{"formula": "amorphous In-Ga-Zn oxide (In:Ga:Zn = 1:1:2)", "case": "O atom (bonded to 1 Ga and 2 Zn; 3.56 Å from the defect) at interstitial H (charge +1; as a hydroxyl; nearest metals Zn at 2.6 Å, In at 2.6 Å, In at 2.8 Å, Zn at 2.8 Å and Ga at 3.0 Å)", "xc": "LAK on r2SCAN geometries", "remark": "such values missed their lab check; a learned potential made the glass", "C_Q(¹⁷O) [MHz]": 4.03}
{"formula": "InGaZnO4 in a low-density amorphous state at 4.75 g/cm³", "case": "O atom (bonded to 2 In, 1 Ga and 1 Zn; 3.80 Å from the defect) at interstitial H (charge +1; as a hydroxyl; nearest metals Zn at 2.5 Å, In at 2.6 Å, Ga at 2.6 Å, Zn at 2.6 Å and Zn at 2.8 Å)", "xc": "HSE06 on r2SCAN geometries", "remark": "such values missed their lab check; a learned potential made the glass; includes a lasting rearrangement of the glass", "C_Q(¹⁷O) [MHz]": 1.54}
{"formula": "a-In-Ga-O (cation ratio In:Ga = 1:5)", "case": "O atom (bonded to 3 Ga at 1.86 to 1.95 Å), no defects, quench #1", "xc": "r2SCAN with semicore states", "remark": "such values missed their lab check; a learned potential made the glass", "C_Q(¹⁷O) [MHz]": 6.17}
{"formula": "non-crystalline In–Ga–Zn oxide with [In]:[Ga]:[Zn] = 2:2:1", "case": "O atom (bonded to 2 In, 1 Ga and 1 Zn at 1.94 to 2.24 Å) (the highest in coupling of 3 such), no defects, quench #1", "xc": "r2SCAN with semicore states", "remark": "such values missed their lab check; a learned potential made the glass", "C_Q(¹⁷O) [MHz]": 2.73}
{"formula": "a-In-Zn-O (cation ratio In:Zn = 5:1)", "case": "O atom (bonded to 4 In; 3.24 Å from the defect) at an O vacancy holding one H (charge +1; as H on metal; the missing O was bonded to 3 In; nearest metals In at 2.1 Å, In at 2.3 Å, In at 2.5 Å, In at 3.1 Å and In at 3.2 Å)", "xc": "LAK on r2SCAN geometries", "remark": "such values missed their lab check; a learned potential made the glass", "C_Q(¹⁷O) [MHz]": 2.17}
{"formula": "non-crystalline In–Ga–Zn oxide with [In]:[Ga]:[Zn] = 1:3:2", "case": "O atom (bonded to 2 In and 2 Ga; 2.73 Å from the defect) at interstitial H (charge +1; as a hydroxyl; nearest metals Ga at 2.4 Å, Zn at 2.6 Å, In at 2.6 Å, Ga at 2.7 Å and Zn at 2.9 Å)", "xc": "DFT-r2SCAN", "remark": "such values missed their lab check; a learned potential made the glass", "C_Q(¹⁷O) [MHz]": 4.13, "quadrupolar asymmetry parameter ηQ": 0.47}
{"formula": "non-crystalline In–Ga–Zn oxide with [In]:[Ga]:[Zn] = 2:1:1", "case": "O atom (bonded to 3 In and 1 Zn; 3.48 Å from the defect) at an O vacancy (charge +2; the missing O was bonded to 2 In and 1 Ga; nearest metals In at 2.2 Å, Ga at 2.9 Å, Zn at 3.2 Å, In at 3.4 Å and Ga at 3.8 Å)", "xc": "LAK on r2SCAN geometries", "remark": "such values missed their lab check; a learned potential made the glass", "C_Q(¹⁷O) [MHz]": 1.86}
{"formula": "a-In-Ga-O (cation ratio In:Ga = 1:2)", "case": "O atom (bonded to 3 Ga; 3.86 Å from the defect) (the lower in coupling of 2 such) at interstitial H (charge -1; as H on metal; nearest metals Ga at 1.5 Å, In at 3.0 Å, In at 3.0 Å, Ga at 3.1 Å and Ga at 3.2 Å)", "xc": "DFT-r2SCAN", "remark": "such values missed their lab check; a learned potential made the glass; usually not the lowest form at this charge", "C_Q(¹⁷O) [MHz]": 3.62, "quadrupolar asymmetry parameter ηQ": 0.21}
{"formula": "amorphous In-Ga-Zn oxide (In:Ga:Zn = 5:1:3)", "case": "O atom (bonded to 1 In, 1 Ga and 2 Zn at 1.86 to 2.35 Å) (the higher in coupling of 2 such), defect-free, quenched sample 1", "xc": "DFT-r2SCAN", "remark": "such values missed their lab check; a learned potential made the glass", "C_Q(¹⁷O) [MHz]": 1.93, "quadrupolar asymmetry parameter ηQ": 0.85}
{"formula": "amorphous Ga-Zn oxide (Ga:Zn = 5:1)", "case": "O atom (bonded to 2 Ga and 1 Zn; 3.17 Å from the defect) at interstitial H (charge +1; as a hydroxyl; nearest metals Ga at 2.3 Å, Ga at 2.4 Å, Zn at 2.4 Å, Ga at 2.7 Å and Ga at 2.8 Å)", "xc": "LAK on r2SCAN geometries", "remark": "such values missed their lab check; a learned potential made the glass", "C_Q(¹⁷O) [MHz]": 5.27}
{"formula": "non-crystalline In–Ga–Zn oxide with [In]:[Ga]:[Zn] = 1:3:6", "case": "O atom (bonded to 2 Ga and 1 Zn; 2.51 Å from the defect) at an O vacancy (charge +2; the missing O was bonded to 1 Ga and 3 Zn; nearest metals Zn at 2.0 Å, Zn at 2.5 Å, Zn at 2.7 Å, Ga at 2.8 Å and Ga at 3.1 Å)", "xc": "LAK on r2SCAN geometries", "remark": "such values missed their lab check; a learned potential made the glass; includes a lasting rearrangement of the glass", "C_Q(¹⁷O) [MHz]": 5.55}
{"formula": "non-crystalline In–Ga–Zn oxide with [In]:[Ga]:[Zn] = 3:1:1", "case": "O atom (bonded to 2 In and 1 Ga; 3.40 Å from the defect) at an O vacancy holding one H (charge +1; as H on metal; the missing O was bonded to 2 In and 1 Zn; nearest metals In at 1.9 Å, In at 2.2 Å, Zn at 3.0 Å, Ga at 3.2 Å and In at 3.7 Å)", "xc": "LAK on r2SCAN geometries", "remark": "such values missed their lab check; a learned potential made the glass; includes a lasting rearrangement of the glass", "C_Q(¹⁷O) [MHz]": 4.31}
{"formula": "a-In-Ga-O (cation ratio In:Ga = 1:1)", "case": "O atom (bonded to 3 In and 1 Ga; 3.89 Å from the defect) at interstitial H (charge +1; as a hydroxyl; nearest metals In at 2.6 Å, In at 2.7 Å, In at 2.7 Å, In at 3.0 Å and Ga at 3.0 Å)", "xc": "LAK on r2SCAN geometries", "remark": "such values missed their lab check; a learned potential made the glass; includes a lasting rearrangement of the glass", "C_Q(¹⁷O) [MHz]": 2.31}
{"formula": "non-crystalline In–Ga–Zn oxide with [In]:[Ga]:[Zn] = 3:1:2", "case": "O atom (bonded to 3 In and 1 Zn; 2.50 Å from the defect) at interstitial H (charge +1; as a hydroxyl; nearest metals Zn at 2.5 Å, In at 2.5 Å, Zn at 2.7 Å, In at 2.8 Å and Ga at 3.5 Å)", "xc": "DFT-r2SCAN", "remark": "such values missed their lab check; a learned potential made the glass; includes a lasting rearrangement of the glass", "C_Q(¹⁷O) [MHz]": 1.96, "quadrupolar asymmetry parameter ηQ": 0.75}
{"formula": "amorphous In-Ga-Zn oxide (In:Ga:Zn = 2:1:3)", "case": "O atom (bonded to 1 In, 1 Ga and 1 Zn; 2.91 Å from the defect) at an O vacancy (charge 0; the missing O was bonded to 2 In, 1 Ga and 1 Zn; nearest metals In at 1.9 Å, In at 2.2 Å, Ga at 2.4 Å, Zn at 3.0 Å and Zn at 3.4 Å)", "xc": "HSE06 on r2SCAN geometries", "remark": "such values missed their lab check; a learned potential made the glass; includes a lasting rearrangement of the glass", "C_Q(¹⁷O) [MHz]": -2.07}
{"formula": "a-In-Zn-O (cation ratio In:Zn = 1:3)", "case": "O atom (of a hydroxyl; neighbours Zn at 1.98 Å (which has 3 O), In at 2.18 Å (5 O), Zn at 2.21 Å (5 O); H at 1.012 Å; 1.01 Å from the defect) at an O vacancy holding two H (charge +2; as one H on metal and a hydroxyl; the missing O was bonded to 1 In and 3 Zn; nearest metals Zn at 1.9 Å, Zn at 1.9 Å, In at 2.4 Å, Zn at 2.5 Å and Zn at 3.0 Å)", "xc": "HSE06 on r2SCAN geometries", "remark": "such values missed their lab check; a learned potential made the glass", "C_Q(¹⁷O) [MHz]": -4.11, "quadrupolar asymmetry parameter ηQ": 0.65}
{"formula": "glassy Ga2O3", "case": "O atom (bonded to 4 Ga; 3.39 Å from the defect) at interstitial H (charge +1; as a hydroxyl; nearest metals Ga at 2.5 Å, Ga at 2.7 Å, Ga at 2.8 Å, Ga at 2.8 Å and Ga at 2.8 Å)", "xc": "LAK on r2SCAN geometries", "remark": "such values missed their lab check; a learned potential made the glass", "C_Q(¹⁷O) [MHz]": 2.71}
{"formula": "amorphous In-Ga-Zn oxide (In:Ga:Zn = 10:1:1)", "case": "O atom (bonded to 3 In; 3.24 Å from the defect) at interstitial H (charge +1; as a hydroxyl; nearest metals In at 2.6 Å, In at 2.7 Å, In at 2.8 Å, Ga at 3.0 Å and In at 3.2 Å)", "xc": "LAK on r2SCAN geometries", "remark": "such values missed their lab check; a learned potential made the glass", "C_Q(¹⁷O) [MHz]": 5.80}